| crystal | space group | case | theory | remark | E_surf [J/m^2] |
|---|---|---|---|---|---|
| RhZn2Ga(010) surface | P2_1/m | film thickness 4.1 Å | r2SCAN | - | 1.24 |
| SnTe2(0001) surface | P-3m1 | film thickness 5.7 Å | MS-PBEl | doubtful: it includes the strain energy of another functional's geometry | 0.06 |
| Sc3RhIn3Sn2(10-10) surface | P-62m | film thickness 6.3 Å | PET-OMAD-S (machine-learned potential) | - | 0.89 |
| TaRh4Al5(110) surface | P4/mmm | film thickness 4.2 Å | r²SCAN+SOC | doubtful: it includes the strain energy of another functional's geometry | 2.08 |
| IrAl3 | P63/mmc | (0001) surface, 15.5 Å film | HSE06 | doubtful: it includes the strain energy of another functional's geometry | 1.64 |
| Pd3Zn2Al2(0001) surface | R-3m | film thickness 13.6 Å | MACE-MPA-0 (machine-learned potential) | - | 1.00 |
| ZrTiSn | P4/nmm | (001) surface, 7.7 Å film | PET-OMAD-S (machine-learned potential) | - | 1.09 |
| CaRu2C2(100) surface | I4/mmm | film thickness 5.7 Å | PBEsol | - | 1.72 |
| YScCS(11-20) surface | P6_3mc | film thickness 8.9 Å | optPBE-vdW | doubtful: it includes the strain energy of another functional's geometry | 1.67 |
| Ta6Fe7 | R-3m | (10-11) surface, 12.3 Å film | EAM (force field) | - | 2.59 |
| Pb2STe(11-20) surface | R3m | film thickness 10.6 Å | r²SCAN+rVV10+SOC | doubtful: it includes the strain energy of another functional's geometry | 0.40 |
| Hf2RuAl3(10-10) surface | P6_3/mmc | film thickness 13.6 Å | vdW-DF-cx | doubtful: it includes the strain energy of another functional's geometry | 2.05 |
| Tl3SeF(010) surface | P2_1/m | film thickness 6.3 Å | r2SCAN | - | 0.23 |
| Li3In2(10-11) surface | R-3m | film thickness 3.9 Å | AM05 | - | 0.80 |
| Co2PdNi4(11-20) surface | R3m | film thickness 6.3 Å | SevenNet-l3i5 (machine-learned potential) | - | 2.26 |
| MgNb2Rh3(110) surface | P4/mmm | film thickness 8.3 Å | HSE06 | doubtful: it includes the strain energy of another functional's geometry | 2.08 |
| La2Sb | P4/nmm | (001) surface, 9.0 Å film | PBEsol | - | 0.76 |
| Ag8In(001) surface | I4/mmm | film thickness 6.2 Å | HSE06 | doubtful: it includes the strain energy of another functional's geometry | 0.83 |
| MgNiO3(001) surface | Pnma | film thickness 7.3 Å | LDA | doubtful: it includes the strain energy of another functional's geometry | 1.77 |
| PuCu2Si2(100) surface | I4/mmm | film thickness 3.9 Å | PBEsol+SOC | not the ground state | 1.80 |
| SrAl2(11-20) surface | P6/mmm | film thickness 13.9 Å | PBEsol | doubtful: the reference from which the result counts may be unsound | 1.11 |
| RbNaZnS2 | C2/c | (001) surface, 10.6 Å film | HISS+SOC | doubtful: it includes the strain energy of another functional's geometry | 0.31 |
| In6HgTe4(110) surface | P-1 | film thickness 12.1 Å | r²SCAN+SOC | doubtful: it includes the strain energy of another functional's geometry | 0.22 |
| CrNi4(110) surface | I4/m | film thickness 3.9 Å | optB88-vdW | doubtful: it includes the strain energy of another functional's geometry | 3.04 |
| SrCa2O3(10-10) surface | P-3m1 | film thickness 6.0 Å | PBEsol | - | 1.84 |
| LiTiTe2(11-20) surface | P-3m1 | film thickness 9.7 Å | PBEsol | - | 0.51 |
| alpha-Li2O(110) surface | - | film thickness 14.6 Å | PBEsol+D3(BJ) | doubtful: it includes the strain energy of another functional's geometry | 1.60 |
| VPd6Cu5(010) surface | Cmmm | film thickness 17.5 Å | r²SCAN+SOC | doubtful: it includes the strain energy of another functional's geometry | 1.65 |
| PdNiGeSi(010) surface | Pmc2_1 | film thickness 17.8 Å | PBEsol | - | 1.87 |
| Pb4SnS4Se(010) surface | Cm | film thickness 6.3 Å | PET-OMat-S (machine-learned potential) | - | 0.42 |
| Zr5C4N(010) surface | Immm | film thickness 4.6 Å | SG4 | doubtful: it includes the strain energy of another functional's geometry | 1.92 |
| NdZnAsO(100) surface | P4/nmm | film thickness 8.0 Å | MACE-MPA-0 (machine-learned potential) | - | 0.90 |